With r2SCAN+rVV10, we obtain for argon in an interstitial position (Arᵢ) in CdI2-type HfS₂ a nearest-neighbor Ar-S distance (charge state +2) of 2.68 Å and a nearest-neighbor Ar-S distance (charge state 0) of 2.81 Å.